{"formula": "Fm-3m LaH2(111) on P63/mmc Mg(0001)", "xc": "r2SCAN+rVV10", "ideal work of separation [J/m^2]": 1.08, "shortest nearest-neighbour distance across the interface [Å]": 2.10, "work function of LaH2 minus that of Mg [eV]": -1.24}
{"formula": "lanthanum oxyorthosilicate (100) on sodium hydride (100)", "xc": "r2SCAN+rVV10 with HSE06 band edges", "barrier height for holes going from La2SiO5 to NaH [eV]": -1.78, "barrier height for electrons going from NaH to La2SiO5 [eV]": -0.437}
{"formula": "Fm-3m NaBr(100) on P63/mmc WSe2(0001)", "xc": "r2SCAN+rVV10 with HSE06 band edges", "barrier height for holes going from NaBr to WSe2 [eV]": -1.76, "barrier height for electrons going from WSe2 to NaBr [eV]": 2.16}
{"formula": "silicon carbide (110) [F-43m] on lithium bromide (110), coincidence cell 2", "xc": "r2SCAN+rVV10 with HSE06 band edges", "barrier height for holes going from SiC to LiBr [eV]": 1.50, "barrier height for electrons going from LiBr to SiC [eV]": -2.41}
{"formula": "AlGaAs2 (001)/lanthanum interface", "xc": "r2SCAN", "specific interfacial energy [J/m^2]": -3.17}
{"formula": "bilayer with magnesium chloride on top of platinum ditelluride", "xc": "r2SCAN+rVV10 with HSE06 band edges", "barrier height for electrons going from PtTe2 to MgCl2 [eV]": 2.10}
{"formula": "Pnma BaBr2(101) on Fd-3m Si(111)", "xc": "r2SCAN+rVV10 with HSE06 band edges", "barrier height for holes going from BaBr2 to Si [eV]": -2.40, "barrier height for electrons going from Si to BaBr2 [eV]": 1.68}
{"formula": "InSe on HfNI", "xc": "HSE06 with r2SCAN's spin-orbit shift", "theoretical Eg(HfNI) [eV]": 1.37, "theoretical Eg(InSe) [eV]": 2.39}